With transition-state theory on r2SCAN+rVV10, we obtain for the reaction [C2H5O]* + MoCl5 → Cl* + [C2H5O]MoCl4 at a full inhibitor layer of ethanol (bound by EtOH + OH* → C2H5O* + H2O; 3.4 per nm²) on amorphous SiO2 surface bearing 4.1 OH groups per nm² (1.45 nm² surface unit cell, gas-phase pressure of 10 Pa) (remark: not checked against measurements; one patch of a glass that a learned potential made; the slab has a lower form; with estimated vibrations) a log10 of the net rate per site in s⁻¹ at 250 °C, ignoring competing reactions of -6.4, a log10 of the net rate per site in s⁻¹ at 400 °C, ignoring competing reactions of -5.4 and a log10 of the net rate per site in s⁻¹ at 550 °C, ignoring competing reactions of -4.6.